DFT results

Calculations on a Sb substitutional on Ti (Sb_Ti) (site 3 of 3) in O7 Pb1 Ti3 [P21/m, No. 11] (substituted fraction x = 1/12) with SOGGA11 yield a theoretical widest gap near the Fermi level of 2.078 eV and a theoretical gap between filled and empty levels of 0.063 eV. Calculations on a sheet of Cr2 Mn1 O8 [P-3, No. 147] (1-layer-thick film) with rVV10 yield a mean electron mass of 1.60 electron masses. Calculations on Fr1 Ga1 S2(001) [C2/c, No. 15] (thickness t = 10.9 Å) with HSE06 yield a mean distance to the nearest neighbour of 2.577 Å, a distance between the film's outermost nuclei of 10.03 Å and a shortest distance between two atoms of 2.096 Å. Calculations on Se6 Ti2 V1 [C2/m, No. 12] with HSE03 yield a largest spin moment on one atom of 1.665 μB. Calculations on Pt1 Si2 Zr1(001) [Cmcm, No. 63] (thickness t = 3.9 Å) with r2SCAN+SOC yield a density of states within about 0.2 eV of the Fermi level of 0.487 states/eV per atom. With r2SCAN, we obtain for Al4 Ga1 Y5 [P4/mmm, No. 123] a lattice constant a of 3.593 Å, a lattice constant c of 18.01 Å, a density of 4.445 g/cm³, a mean distance to the nearest neighbour of 3.109 Å and a shortest distance between two atoms of 3.092 Å. Calculations on Cd1 In1 S1 Sb1(11-20) [R3m, No. 160] (thickness t = 8.8 Å) with HSEsol yield an ionization potential of 5.52 eV. With PBEsol, we obtain for Si4 Ta1 W1 [P4/mmm, No. 123] an energy of formation of -0.48 eV per atom.